Calculated properties

r2SCAN, with independent particles predicts that YMgSi (space group P63/mmc) has a film's extinction coefficient k at 365 nm of 2.47 and a film's refractive index n at 365 nm of 2.72.